crystal & space group & case & experimental value & functional & remark & result \\
\hline
rock salt InAs & - & neutral gold in an interstitial position, arsenic-rich, 32 atoms/cell & - & DFT-PBEsol & - & defect formation energy 0.16 eV \\
Zr2N & I41/amd & (001) surface, 11.9 Å film & - & DFT-r2SCAN & - & mean distance to the nearest neighbour 2.241 Å; distance between the film's outermost nuclei 9.810 Å; shortest distance between two atoms 2.201 Å \\
Hf2TiSe4Te2 & C2/m, monoclinic & - & - & HSE06+D3(BJ) & doubtful: it includes the strain energy of another functional's geometry & energy of formation -1.23 eV per atom \\
W2Mo3S6Se4 & Cm, monoclinic & two-dimensional crystal, 2 layers thick & - & rVV10 & - & calculated smallest direct gap 1.454 eV \\
pyrite-type PdSe2 & - & calcium dopant on a palladium site, sublattice concentration 1/8 & - & MACE-MPA-0 (machine-learned potential) & - & substitution energy -2.21 eV \\
BaPd4BiP2 & P4/mmm & Pb substituting for Bi, 1 in 4 & - & PET-OMat-S (machine-learned potential) & - & substitution energy -0.07 eV \\
Sb2Se2Te & R3m, rhombohedral & iodine dopant on a selenium site (6-fold site), sublattice concentration 1/14 & - & rVV10 & - & substitution energy 0.21 eV \\
TaWMoSe6 & Cm, monoclinic & neutral molybdenum-on-selenium antisite (site 3 of 6), cell size N_atoms = 27 & - & DFT-r2SCAN & - & density of states within about 0.4 eV of the Fermi level 0.291 states/eV per atom \\
RhIn2 (111) & Fm-3m, cubic & t_film = 3.6 Å & - & DFT-HSE06 & doubtful & density of states within about 0.2 eV of the Fermi level 0.518 states/eV per atom \\
VTaO4 & I-4m2 & neutral V vacancy, 30-atom cell & - & PBEsol+DMFT & - & largest lasting moment of a d shell in the paramagnet 1.227 μB; largest instantaneous moment of a d shell 1.715 μB \\
Ca2Pt4GaSn3 & P-4m2, tetragonal & neutral hydrogen in an interstitial position, cell size N_atoms = 30 & - & DFT-HSE06 & - & density of states within about 0.4 eV of the Fermi level 0.354 states/eV per atom \\
LuScC3N6 & R3 & - & - & DFT-HSE06 & - & bulk modulus 79 GPa \\
TiNbZn6 & P4/mmm, tetragonal & - & - & r2SCAN+rVV10 & - & volume 14.5 Å³ per atom \\
Hg4Zn3Se2Te5 & Cm, monoclinic & - & - & DFT-PBEsol & - & calculated gap between filled and empty levels 0.000 eV \\
Zr6Co6Li2Ni & Immm, orthorhombic & - & - & SOGGA & doubtful: it includes the strain energy of another functional's geometry & energy of formation -0.20 eV per atom \\
Ca2AsH & P4/nmm & (100) surface, 8.7 Å film & - & HSE03 & doubtful: it includes the strain energy of another functional's geometry & surface energy 0.60 J/m² \\
Ti4MnSe8 & I-4m2, tetragonal & neutral vacancy on the titanium sublattice, relative to the pure elements, supercell of 26 atoms & - & DFT-r2SCAN & - & defect formation energy 3.69 eV \\
Ru3Cu8 & C2/m, monoclinic & manganese dopant on a ruthenium site (next to 11 Cu and 1 Ru), sublattice concentration 1/9 & - & MACE-MPA-0 (machine-learned potential) & - & substitution energy -0.98 eV \\
R-Nb2O5 (010) & C2/m, monoclinic & t_film = 9.6 Å & Nb2O5 (phase not stated): electron affinity 4.25 eV & DFT-PBEsol & - & electron affinity 4.27 eV \\
ZrOsAs & P31m, trigonal & aluminum dopant on an arsenic site (next to 6 Os and 3 Zr), sublattice concentration 1/9 & - & DFT-PBEsol & doubtful: the cells may differ in a second way, such as a distortion that only some of them made, so their differences needn't come from the stated change & density of states within about 0.4 eV of the Fermi level 0.469 states/eV per atom \\
NiCu7 & P2/m, monoclinic & neutral vacancy on the copper sublattice (site 3 of 5), cell size N_atoms = 32 & - & r2SCAN+rVV10 & - & density of states within about 0.4 eV of the Fermi level 0.452 states/eV per atom \\
LaRuGe3 (100) & I4mm, tetragonal & t_film = 4.4 Å & - & optB88-vdW & - & work function 4.20 eV \\
Ca4AlSn3 (101) & I4/mcm, tetragonal & t_film = 10.6 Å & - & DFT-r2SCAN & - & electron affinity 3.09 eV \\
Ni2Cu3Al2In3 & Cm, monoclinic & - & - & DFT-PBEsol & - & volume 15.1 Å³ per atom \\
BaSeS & Cmcm & neutral Se vacancy, 30-atom cell & - & r2SCAN+D3(BJ) & - & mean outward shift of the defect site's first shell of neighbours -0.325 Å; largest shift of a host atom 0.358 Å \\
PdAuCuSn4 & P2/m & - & - & DFT-PBEsol & - & density of states within about 0.4 eV of the Fermi level 0.380 states/eV per atom; energy of mixing from Pd2CuSn4 and Au2CuSn4 in the R-3m structure -2.086 meV/atom \\
dhcp FeH (11-20) & - & t_film = 6.5 Å & - & DFT-r2SCAN & - & distance between the film's outermost nuclei 5.238 Å; shortest distance between two atoms 1.784 Å \\
TaV3Ga2C2 & P3m1 & (11-20) surface, 7.4 Å film & - & DFT-HSE06 & - & calculated band gap 0.00 eV \\
Ge6SSeTe4 & P1 & - & - & DFT-HSE06 & - & calculated widest gap near the Fermi level 0.654 eV; calculated gap between filled and empty levels 0.654 eV \\
Hf2NiC (110) & Cmcm, orthorhombic & t_film = 13.1 Å & - & DFT-r2SCAN & - & density of states within about 0.2 eV of the Fermi level 0.578 states/eV per atom \\
LiGaSi2O6 clinopyroxene (001) & C2/c, monoclinic & t_film = 9.9 Å & - & DFT (LDA) & - & electron affinity 4.39 eV \\
Co2Ni8Zn & C2/m, monoclinic & - & - & DFT-r2SCAN & - & volume 10.7 Å³ per atom \\